MnBi2O6 [P-31m, No. 162] | MS2 (remark: not the ground state) | calculated band-gap energy: 0.00 eV
Ta2NbAl5 [I4/mmm] | GGA-PBEsol | volume per atom: 16.1 A^3/atom